## CuAu-ordered GaAlAs2 [P-4m2], -1% uniaxial strain along [001]
PBE+D3(BJ) results
theoretical direct band gap: 1.044 eV

## Ga6P2AsSb3 [P3m1]
LDA results
theoretical bandgap energy: 0.0 eV

## Sr3Ru2O5Br2 [I4/mmm], +1.5% biaxial strain in the (001) plane
r²SCAN results
density of electronic states g(E) within roughly 0.4 eV on either side of the Fermi level: 0.548 states/eV per atom

## PbSe (lead selenide), two-dimensional structure, +1% biaxial strain in its plane
LDA results
ionisation energy: 4.7 eV

## brownmillerite Sr2In2O5 [Ima2], +0.8% uniaxial strain along [100]
r²SCAN results
electron effective mass: 0.32 mₑ

## FeCo9 [Amm2], -3% uniaxial strain along [010]
LDA results
density of electronic states g(E) within roughly 0.2 eV on either side of the Fermi level: 1.065 states/eV per atom
spin polarisation near the Fermi level: -48.33 %
maximum atom-resolved spin moment: 2.219 Bohr magnetons

## Ga3AlIn2N6 [P31m], -1.5% uniaxial strain along [1-100]
mBJ results
hole effective mass mh* harmonically averaged over directions: 0.597 mₑ

## Cs2VPbCl6 [Fm-3m], on the lattice of Cs2VPbBr6
PBEsol results
lowest zone-centre optic mode frequency (negative when imaginary): 17.76 1/cm

## ordered ZnS0.5Se0.5 [P3m1]
GW (G0W0 from PBE) results
theoretical bandgap energy: 2.7 eV

## NaLaTi2O6 (sodium lanthanum titanate) [I-42m], +2.4% biaxial strain in the (100) plane
PBEsol results
mean atomic volume: 12 Å^3/atom

## Pt3NiSi4 [Pm], -2% biaxial strain in the (001) plane
PBE results
lattice parameter along the a axis: 5.390 Å
b lattice parameter: 3.498 Å
c: 6.070 Å
D_calc: 10.97 g/cc
mean nearest-neighbor separation: 2.386 Å
shortest bond length from Si to its first coordination sphere: 2.351 Å

## LaPt5 [P6/mmm], +0.8% uniaxial strain along [1-100]
r²SCAN results
remark: doubtful
density of electronic states g(E) within roughly 0.2 eV on either side of the Fermi level: 0.696 states/eV per atom